Simulation summary

Within r²SCAN, langasite-type Sr3Ga3NbSi2O14 (remark: without LO-TO splitting) is found to have an ω_max(Γ) of 999 cm⁻¹. A-site-ordered perovskite GdCu3Fe4O12 was studied in r2SCAN+U (remark: without LO-TO splitting), where its ω_max(Γ) equals 604 cm⁻¹. Sr2TmRuO6 (P21/c) was studied in r²SCAN (remark: without LO-TO splitting), where its ω_max(Γ) equals 775 cm⁻¹. Li2CrF6 (P21/c) was studied in r2SCAN+U (remark: without LO-TO splitting), where its ω_max(Γ) equals 711 cm⁻¹. Within r²SCAN, Au3ScO6 (P-1) (remark: without LO-TO splitting) is found to have an ω_max(Γ) of 729 cm⁻¹. Within r2SCAN+U, LaMgMnSnO6 (Pc) (remark: without LO-TO splitting) is found to have an ω_max(Γ) of 712 cm⁻¹. Within r²SCAN, Y2BiIrO8 (Cmmm) (remark: without LO-TO splitting) is found to have an ω_max(Γ) of 757 cm⁻¹. Within r²SCAN, Rb2NaRhF6 (Fm-3m) (remark: without LO-TO splitting) is found to have an ω_max(Γ) of 547 cm⁻¹. K2PbO3 (Pnma) was studied in r²SCAN (remark: without LO-TO splitting), where its ω_max(Γ) equals 600 cm⁻¹. KCeF4 (Pnma) was studied in r2SCAN+U (remark: without LO-TO splitting), where its ω_max(Γ) equals 410 cm⁻¹. Within r2SCAN+U, Sr2TaVO6 (I4/m) (remark: without LO-TO splitting) is found to have an ω_max(Γ) of 839 cm⁻¹. NaErSe2 (R-3m) was studied in r²SCAN (remark: without LO-TO splitting), where its ω_max(Γ) equals 190 cm⁻¹.